{"compound": "La2NScSn", "space_group": "P4/mmm, tetragonal", "system": "using the La2YSnN cell parameters", "method": "HSE06 hybrid DFT", "density of states within about 0.2 eV of the Fermi energy [states/eV per atom]": 0.829}